compound  symmetry  case  theory  result
monoclinic LiLu2RuO6  P21/c  -  DFT (PBEsol)  formation energy per atom -2.52 eV/atom
tetragonal ordered Hf0.5Zr1.5Pd  P4mm  at 2 GPa  DFT (r2SCAN)  ΔV/V0 -1.475 %